## monoclinic Ti3Ni4P4 (space group Pm)
r2SCAN+DMFT at 600 K with a fixed double counting results
magnetic-ion contribution to the states at the poorer edge of the DMFT gap (0 if there is no gap or a wide band sets it): 0.00 %

## rhombohedral KBiTiReO6 (space group R3m)
HSE06 hybrid DFT results
total magnetic moment per atom: 0.0 μ_B/atom

## triclinic HoCdMnScO6 (space group P-1)
r2SCAN+U results
theoretical density: 7.03 g cm⁻³
decomposition energy (negative if stable): 21 meV/atom

## triclinic W7Se10S12 (space group P1)
r2SCAN+rVV10 results
bulk modulus: 31 GPa